DFT results

[HSE06] (010)-oriented Sc2CoSiGe surface (C2/m, monoclinic), 5.9 Å film: WF = 3.99 eV
[HSE12] (11-20)-oriented Ti4BiN2S surface (P-6m2, hexagonal), 4.8 Å film: WF = 3.73 eV
[r2SCAN+SOC] (110)-oriented ScZr3Cu4 surface (P4/mmm, tetragonal), 9.1 Å film: WF = 3.65 eV
[SG4] Sc3O (R-3c), (10-10) surface, 4.8 Å film: WF = 2.87 eV
[GGA-PBEsol] Y5CuGa4 (P4/mmm), (101) surface, 13.7 Å film: WF = 3.60 eV
[mBEEF] Ti3Te2 (I4/mmm, tetragonal), sheet, 1 layer: WF = 4.33 eV
[GGA-PBEsol] HfPt2Au (P4/mmm), (110) surface, 9.7 Å film: WF = 4.85 eV
[SOGGA] (110)-oriented La4Pd2Sn5 surface (C2/m, monoclinic), 8.6 Å film: WF = 3.75 eV
[BEEF-vdW] (010)-oriented In2PSb surface (P21/m, monoclinic), 8.3 Å film: WF = 4.58 eV
[r²SCAN] (100)-oriented Co2PtSi2 surface (P4/mbm, tetragonal), 6.6 Å film: WF = 4.91 eV
[r²SCAN] (0001)-oriented La2Pd6P surface (R-3m, rhombohedral), 22.6 Å film: WF = 4.13 eV
[LDA] (110)-oriented TiNiAg surface (I4mm, tetragonal), 6.7 Å film: WF = 4.37 eV
[GGA-PBEsol] (100)-oriented ZrAsS surface (Immm, orthorhombic), 8.9 Å film: WF = 4.17 eV
[HSE06] (100)-oriented AuAg4Al surface (Cmmm, orthorhombic), 7.8 Å film: WF = 4.32 eV
[r2SCAN+SOC] (0001)-oriented Au2AgZn4 surface (R-3m, rhombohedral), 6.9 Å film (remark: doubtful): WF = 4.16 eV
[r²SCAN] Sc3Pd2Zn3 (P-62m), (10-10) surface, 17.9 Å film: WF = 3.38 eV
[GGA-PBEsol] (100)-oriented TaPt surface (Pmma, orthorhombic), 11.5 Å film: WF = 4.97 eV
[HSE12s] (010)-oriented La3PSe2 surface (C2/m, monoclinic), 12.7 Å film: WF = 2.52 eV
[vdW-DF3-opt1] (10-11)-oriented Ta3In2Se6 surface (R32, rhombohedral), 15.1 Å film: WF = 4.27 eV
[HSEsol+SOC] (11-20)-oriented LaYPS surface (R3m, rhombohedral), 10.1 Å film: WF = 2.62 eV
[GGA-PBEsol] (10-10)-oriented Hf2TiAl3 surface (P63/mmc, hexagonal), 13.9 Å film: WF = 4.02 eV
[r²SCAN] (100)-oriented CaRhGeSi2 surface (I4mm, tetragonal), 6.2 Å film: WF = 3.97 eV
[HSE06] TaNi2Al, (110) film, about 13 Å thick: WF = 4.48 eV
[HSE06] Mg3La2Pd2 (C2/m), (100) surface, 4.8 Å film: WF = 2.58 eV